Compound  Symmetry  Theory  Calculated minimum direct energy gap [eV]  Bandgap calculated with spin–orbit coupling (SOC) [eV]  Calculated SOC-corrected minimum direct gap [eV]
FrGaS$_2$O$_8$  P$\bar{3}$, No. 147  HSE06 hybrid DFT  6.97  6.80  6.97